Simulation summary

monoclinic Ag₂FeO₄Zn (No. 10) | DFT-PBEsol | electronic density of states near the Fermi level (within about 0.4 eV) 0.363 states/eV per atom | spin polarization around the Fermi energy -80.33 % | largest local spin magnetic moment μ_spin 1.572 Bohr magnetons
tetragonal spinel NiO₄Rh₂, As_O center, 1-in-16 replacement | DFT-r2SCAN (remark: doubtful: the average over energy may be far from the value at the Fermi level itself, and can even change the other way) | electronic density of states near the Fermi level (within about 0.4 eV) 0.275 states/eV per atom | spin polarization around the Fermi energy -13.12 %
Y4As3Sb (Cmmm) | MS-B86bl | electronic density of states near the Fermi level (within about 0.4 eV) 0.119 states/eV per atom
orthorhombic AsGa₃Pt₄Sr₂ (No. 21), Ptᵢ⁰ center, 30-atom supercell | DFT-PBEsol | electronic density of states near the Fermi level (within about 0.4 eV) 0.401 states/eV per atom
tetragonal Al₄AuCuSc₆ (No. 139) | DFT-PBEsol | electronic density of states near the Fermi level (within about 0.4 eV) 0.711 states/eV per atom | VRH shear modulus G 41.51 GPa | VRH-averaged elastic modulus E 107.7 GPa | Γ-point frequency of the computational cell's topmost phonon branch 334.7 1/cm | ν (Hill average) 0.298 | longitudinal acoustic velocity (polycrystalline average) 5.496 km s⁻¹
rhombohedral Rh₃ScSi₇ (No. 167), Al_Si center (9-fold site), 1-in-28 replacement | HSEsol | electronic density of states near the Fermi level (within about 0.4 eV) 0.062 states/eV per atom
purple gold (Al₂Au), Ag_Al center, 1-in-32 replacement | r2SCAN+SOC (remark: doubtful) | electronic density of states near the Fermi level (within about 0.4 eV) 0.313 states/eV per atom
hexagonal BiTi₆Zn (No. 187), Sb_Bi center, 1-in-6 replacement | DFT-HSE06 | electronic density of states near the Fermi level (within about 0.4 eV) 0.682 states/eV per atom